Computed values

Task: estimate the r2SCAN result for a pair made of F at the O position and Li at the Be position in wurtzite beryllia (minimum-energy configuration at every charge state) (remark: the pair may not be bound; not checked against measurements).
Answer: charge-state -2 relaxation volume, Fermi level pinned to the valence band edge 14.7 Å3, relaxation volume ΔV_rel of the -2 charge state, Fermi energy at the conduction band edge -1.1 Å3, dΔE_f/dε for (001) in-plane biaxial strain (positive in tension), q = -2, ε_F = 0 at the VBM -377 meV/%, strain sensitivity of the defect formation energy under [100] uniaxial tensile stress, signed minimum over orientations (q = -2, Fermi level at VBM) -165 meV/% and max. dE_f/dε over orientations (uniaxial stress ∥ [100], tensile ε > 0, q = -2, E_F = E_VBM) -99 meV/%

Task: estimate the HSE06 result for Se at the P position in gallium(III) phosphide (minimum-energy configuration at every charge state) (remark: not checked against measurements).
Answer: charge-state +1 relaxation volume, Fermi level pinned to the valence band edge 7.6 Å3, relaxation volume ΔV_rel of the +1 charge state, Fermi energy at the conduction band edge 4.4 Å3, dΔE_f/dε for (001) in-plane biaxial strain (positive in tension), q = +1, ε_F = 0 at the VBM -47 meV/% and formation energy strain slope, uniaxial tension ∥ [110], q = +1, E_F − E_VBM = 0 -23 meV/%

Q: What does r2SCAN give for Ca on Al's site next to Zr on Al's site in wurtzite AlN (P63mc) (in its lowest form at each charge) (remark: not checked against measurements)?
A: The charge-state -1 relaxation volume, Fermi level pinned to the valence band edge is 22.1 Å3, the relaxation volume ΔV_rel of the -1 charge state, Fermi energy at the conduction band edge is 15.3 Å3, the dΔE_f/dε for (001) in-plane biaxial strain (positive in tension), q = -1, ε_F = 0 at the VBM is -689 meV/%, the strain sensitivity of the defect formation energy under [100] uniaxial tensile stress, signed minimum over orientations (q = -1, Fermi level at VBM) is -264 meV/% and the max. dE_f/dε over orientations (uniaxial stress ∥ [100], tensile ε > 0, q = -1, E_F = E_VBM) is -237 meV/%.

Task: estimate the DD-r²SCAN result for interstitial Fe in β-Si3N4 (P63/m) (in its lowest form at each charge) (remark: not checked against measurements).
Answer: charge-state +1 relaxation volume, Fermi level pinned to the valence band edge 1.8 Å3 and relaxation volume ΔV_rel of the +1 charge state, Fermi energy at the conduction band edge 4.1 Å3

Task: estimate the DD-r²SCAN result for Cr at the Zn position in zinc(II) oxide (minimum-energy configuration at every charge state) (remark: not checked against measurements).
Answer: charge-state +1 relaxation volume, Fermi level pinned to the valence band edge 2.0 Å3, relaxation volume ΔV_rel of the +1 charge state, Fermi energy at the conduction band edge 4.5 Å3, dΔE_f/dε for (001) in-plane biaxial strain (positive in tension), q = +1, ε_F = 0 at the VBM -79 meV/%, strain sensitivity of the defect formation energy under [100] uniaxial tensile stress, signed minimum over orientations (q = +1, Fermi level at VBM) -49 meV/% and max. dE_f/dε over orientations (uniaxial stress ∥ [100], tensile ε > 0, q = +1, E_F = E_VBM) -8 meV/%

Q: What does HSE06 give for Zr on La's site next to interstitial H in hexagonal La2O3 (P-3m1) (in its lowest form at each charge) (remark: not checked against measurements)?
A: The charge-state +2 relaxation volume, Fermi level pinned to the valence band edge is 3.5 Å3, the relaxation volume ΔV_rel of the +2 charge state, Fermi energy at the conduction band edge is 5.1 Å3, the dΔE_f/dε for (001) in-plane biaxial strain (positive in tension), q = +2, ε_F = 0 at the VBM is 80 meV/%, the strain sensitivity of the defect formation energy under [100] uniaxial tensile stress, signed minimum over orientations (q = +2, Fermi level at VBM) is -23 meV/% and the max. dE_f/dε over orientations (uniaxial stress ∥ [100], tensile ε > 0, q = +2, E_F = E_VBM) is 32 meV/%.

Task: estimate the HSE06 result for a pair made of Y at the Hf position and H at an interstitial site in hafnium zirconate (Pc, no. 7) (alloy with ordered site occupancies, energetically preferred defect structure taken separately for each charge) (remark: not checked against measurements).
Answer: charge-state +1 relaxation volume, Fermi level pinned to the valence band edge 9.1 Å3 and relaxation volume ΔV_rel of the +1 charge state, Fermi energy at the conduction band edge 10.8 Å3

Task: estimate the DD-r²SCAN result for N on O's site next to interstitial Na in alpha-quartz SiO2 (P3221) (in its lowest form at each charge) (remark: not checked against measurements).
Answer: charge-state +1 relaxation volume, Fermi level pinned to the valence band edge 17.9 Å3 and relaxation volume ΔV_rel of the +1 charge state, Fermi energy at the conduction band edge 38.5 Å3

Q: What does r2SCAN give for C at an interstitial site in tetragonal Ta4N3 (I4/mmm, no. 139) (ground-state configuration, C adjacent to 6 Ta) (remark: rough, from a coarse k-mesh)?
A: The defect relaxation volume is 3.7 Å3.

Q: What does r2SCAN give for Pt at the Ga position in CuAu-I ordered InGaAs2 (P-4m2, no. 115) (alloy with ordered site occupancies, energetically preferred defect structure taken separately for each charge) (remark: not checked against measurements)?
A: The charge-state -1 relaxation volume, Fermi level pinned to the valence band edge is -2.6 Å3, the relaxation volume ΔV_rel of the -1 charge state, Fermi energy at the conduction band edge is -18.0 Å3, the dΔE_f/dε for (001) in-plane biaxial strain (positive in tension), q = -1, ε_F = 0 at the VBM is -83 meV/% and the strain derivative of the defect formation energy, dE_f/dε, for uniaxial tensile stress along [100] (tetragonal cell axes), q = -1, E_F at the VBM is -41 meV/%.

Task: estimate the PBEsol result for a substitutional Ga impurity in fcc cobalt metal (remark: the same calculation in RPBE missed its lab check).
Answer: defect relaxation volume 2.1 Å3, formation energy sensitivity to equibiaxial tensile strain in the (111) plane, ∂E_form/∂ε -45 meV/% and ∂E_form/∂ε for [100] uniaxial loading with free lateral relaxation, tensile strain positive -8 meV/%

Task: estimate the r2SCAN result for the V_Si–S complex in orthorhombic zirconium disilicide (Cmcm, no. 63) (energetically most favorable Si site, S adjacent to 8 Si and 4 Zr) (remark: rough, from a coarse k-mesh).
Answer: defect relaxation volume 3.2 Å3

Task: estimate the DD-r²SCAN result for a pair made of P at the Si position and P at the Si position in zircon (ZrSiO4) (minimum-energy configuration at every charge state) (remark: the pair may not be bound; not checked against measurements).
Answer: charge-state +2 relaxation volume, Fermi level pinned to the valence band edge -2.8 Å3, relaxation volume ΔV_rel of the +2 charge state, Fermi energy at the conduction band edge 5.8 Å3, dΔE_f/dε for (001) in-plane biaxial strain (positive in tension), q = +2, ε_F = 0 at the VBM -21 meV/%, strain sensitivity of the defect formation energy under [100] uniaxial tensile stress, signed minimum over orientations (q = +2, Fermi level at VBM) -11 meV/% and max. dE_f/dε over orientations (uniaxial stress ∥ [100], tensile ε > 0, q = +2, E_F = E_VBM) -9 meV/%

Task: estimate the r2SCAN result for interstitial He in NbAl3 (I4/mmm) (most stable site, He next to 5 Al) (remark: rough, from a coarse k-mesh).
Answer: defect relaxation volume 7.9 Å3

Task: estimate the r2SCAN result for a pair made of Be at the Ga position and Sn at the Ga position in beta-gallia (C2/m, no. 12) (minimum-energy configuration at every charge state) (remark: not checked against measurements).
Answer: charge-state +1 relaxation volume, Fermi level pinned to the valence band edge -0.8 Å3 and relaxation volume ΔV_rel of the +1 charge state, Fermi energy at the conduction band edge 6.4 Å3

Task: estimate the r2SCAN result for Co on Ni's site near Ni on Si's site in cubic nickel disilicide (Fm-3m, no. 225) (remark: the real crystal may never be dilute in its defects; probably only metastable against splitting into two defects).
Answer: point-defect relaxation volume from a 192-site supercell calculation -10.1 Å3, nearest defect atom–Si distance 2.20 Å and Bader charge on the Co point-defect atom -1.06 e

Q: What does PBEsol give for interstitial Mo in rutile GeO2 (P42/mnm) (in the lowest form on its migration path) (remark: a rival form or path lies close; not checked against measurements)?
A: The charge-state +2 relaxation volume, Fermi level pinned to the valence band edge is 31.0 Å3 and the relaxation volume ΔV_rel of the +2 charge state, Fermi energy at the conduction band edge is 47.4 Å3.

Task: estimate the r2SCAN result for Sb at the In position in indium(III) phosphide (minimum-energy configuration at every charge state).
Answer: relaxation volume ΔV_rel of the 0 charge state 12.4 Å3, strain derivative of the formation energy in charge state 0 under tensile biaxial strain in the (001) plane -48 meV/% and strain derivative of the defect formation energy under uniaxial tension along [110], charge state 0 -24 meV/%

Task: estimate the RPBE result for a pair made of Nb at the Ta position and a Ta monovacancy in rock salt tantalum monocarbide (Fm-3m, no. 225) (lowest-energy structure on the migration pathway) (remark: a rival form or path lies close; not checked against measurements).
Answer: defect relaxation volume -2.4 Å3

Task: estimate the r2SCAN result for a pair made of P at the Si position and Ti at the Hf position in zircon-type hafnium orthosilicate (minimum-energy configuration at every charge state) (remark: not checked against measurements).
Answer: relaxation volume ΔV_rel of the 0 charge state -3.1 Å3

Task: estimate the PBEsol result for Br at an interstitial site in rhombohedral perovskite lanthanum aluminum oxide (lowest-energy structure on the migration pathway) (remark: rough, as the host's stress is far from linear; a rival form or path lies close; depends on the cell's size; not checked against measurements).
Answer: charge-state +1 relaxation volume, Fermi level pinned to the valence band edge 32.8 Å3 and relaxation volume ΔV_rel of the +1 charge state, Fermi energy at the conduction band edge 31.6 Å3

Q: What does DD-r²SCAN give for Si on Zr's site next to Si on Zr's site in monoclinic ZrO2 (P21/c) (in its lowest form at each charge) (remark: not checked against measurements)?
A: The relaxation volume ΔV_rel of the 0 charge state is -6.7 Å3, the strain derivative of the formation energy in charge state 0 under tensile biaxial strain in the (001) plane is 414 meV/% and the strain derivative of the defect formation energy under uniaxial tension along [100], charge state 0 is 120 meV/%.

Q: What does HSE06 give for a pair made of Ge at the Al position and Zr at the Al position in alpha-aluminium oxide (R-3c, no. 167) (minimum-energy configuration at every charge state) (remark: not checked against measurements)?
A: The charge-state -2 relaxation volume, Fermi level pinned to the valence band edge is 28.8 Å3, the relaxation volume ΔV_rel of the -2 charge state, Fermi energy at the conduction band edge is 12.3 Å3, the dΔE_f/dε for (001) in-plane biaxial strain (positive in tension), q = -2, ε_F = 0 at the VBM is -1163 meV/% and the formation energy strain slope, uniaxial tension ∥ [100], q = -2, E_F − E_VBM = 0 is -408 meV/%.

Task: estimate the r2SCAN result for a pair made of a substitutional Au impurity and Fe at an interstitial site in elemental silicon (minimum-energy configuration at every charge state) (remark: the spin is unsure).
Answer: charge-state -1 relaxation volume, Fermi level pinned to the valence band edge 6.4 Å3, relaxation volume ΔV_rel of the -1 charge state, Fermi energy at the conduction band edge 9.3 Å3, minimum dE_f/dε over defect orientations for biaxial tensile strain in the (001) plane, q = -1, E_F at the VBM -55 meV/%, biaxial strain coefficient of the defect formation energy ((001) plane, tensile positive), highest value over all orientations, charge state -1, Fermi energy at the valence-band edge -39 meV/%, strain sensitivity of the defect formation energy under [110] uniaxial tensile stress, signed minimum over orientations (q = -1, Fermi level at VBM) -35 meV/% and max. dE_f/dε over orientations (uniaxial stress ∥ [110], tensile ε > 0, q = -1, E_F = E_VBM) -2 meV/%

Task: estimate the r2SCAN result for a pair made of F at the O position and Hf at the Y position in cubic yttrium(III) oxide (Ia-3, no. 206) (minimum-energy configuration at every charge state) (remark: not checked against measurements).
Answer: relaxation volume ΔV_rel of the 0 charge state -2.7 Å3, lowest (most negative or least positive) strain derivative of the formation energy among defect orientations, (001) biaxial tension, q = 0 -1 meV/%, largest (most positive or least negative) strain derivative of the formation energy among defect orientations, (001) biaxial tension, q = 0 39 meV/%, lowest slope of formation energy vs. tensile strain among defect orientations, uniaxial stress along [110], charge 0 -2 meV/% and rate of change of the formation energy with uniaxial-stress tensile strain along [110], q = 0, highest value over orientations 33 meV/%

Q: What does r2SCAN give for Pd at the Sn position in tetragonal rutile stannic oxide (minimum-energy configuration at every charge state) (remark: not checked against measurements)?
A: The charge-state -1 relaxation volume, Fermi level pinned to the valence band edge is 0.4 Å3 and the relaxation volume ΔV_rel of the -1 charge state, Fermi energy at the conduction band edge is -8.2 Å3.

Q: What does RPBE give for a substitutional Rh impurity in niobium metal (remark: the same calculation in PBEsol missed its lab check)?
A: The defect relaxation volume is -5.4 Å3, the formation energy sensitivity to equibiaxial tensile strain in the (110) plane, ∂E_form/∂ε is 29 meV/% and the ∂E_form/∂ε for [100] uniaxial loading with free lateral relaxation, tensile strain positive is 16 meV/%.

Q: What does r2SCAN give for a pair made of Fe at the Ga position and the N self-interstitial in gallium(III) nitride (minimum-energy configuration at every charge state) (remark: not checked against measurements)?
A: The charge-state -1 relaxation volume, Fermi level pinned to the valence band edge is 10.0 Å3, the relaxation volume ΔV_rel of the -1 charge state, Fermi energy at the conduction band edge is 4.2 Å3, the dΔE_f/dε for (001) in-plane biaxial strain (positive in tension), q = -1, ε_F = 0 at the VBM is -188 meV/%, the strain sensitivity of the defect formation energy under [100] uniaxial tensile stress, signed minimum over orientations (q = -1, Fermi level at VBM) is -100 meV/% and the max. dE_f/dε over orientations (uniaxial stress ∥ [100], tensile ε > 0, q = -1, E_F = E_VBM) is -46 meV/%.

Task: estimate the r2SCAN result for a pair made of N at the C position and N at the C position in 4H-carborundum (P63mc, no. 186) (minimum-energy configuration at every charge state) (remark: the pair may not be bound; not checked against measurements).
Answer: charge-state +2 relaxation volume, Fermi level pinned to the valence band edge -5.0 Å3, relaxation volume ΔV_rel of the +2 charge state, Fermi energy at the conduction band edge -4.3 Å3, dΔE_f/dε for (001) in-plane biaxial strain (positive in tension), q = +2, ε_F = 0 at the VBM 51 meV/%, strain sensitivity of the defect formation energy under [100] uniaxial tensile stress, signed minimum over orientations (q = +2, Fermi level at VBM) 17 meV/% and max. dE_f/dε over orientations (uniaxial stress ∥ [100], tensile ε > 0, q = +2, E_F = E_VBM) 22 meV/%

Q: What does r2SCAN give for Ge at an interstitial site in gallium(III) arsenide (lowest-energy structure on the migration pathway) (remark: this method missed its lab check)?
A: The relaxation volume ΔV_rel of the 0 charge state is 29.6 Å3.

Q: What does DD-r²SCAN give for a pair made of Si at the B position and Si at the B position in cubic boron nitride (F-43m, no. 216) (minimum-energy configuration at every charge state) (remark: not checked against measurements)?
A: The relaxation volume ΔV_rel of the 0 charge state is 14.3 Å3, the lowest (most negative or least positive) strain derivative of the formation energy among defect orientations, (001) biaxial tension, q = 0 is -601 meV/%, the largest (most positive or least negative) strain derivative of the formation energy among defect orientations, (001) biaxial tension, q = 0 is -526 meV/%, the lowest slope of formation energy vs. tensile strain among defect orientations, uniaxial stress along [110], charge 0 is -328 meV/% and the rate of change of the formation energy with uniaxial-stress tensile strain along [110], q = 0, highest value over orientations is -202 meV/%.

Task: estimate the r2SCAN result for interstitial P diffusion in cubic tantalum metal (Im-3m, no. 229) (at the top of the highest barrier on the 3D diffusion pathway, 8 Ta neighboring P) (remark: rough, from a coarse k-mesh).
Answer: defect relaxation volume 20.5 Å3